At the r2SCAN level, BaHfF6 (space group R-3) shows a centroid of the occupied Ba p-projected density of states of -8.14 eV and an energy of the F p band bottom relative to the Ba p band top of 4.70 eV.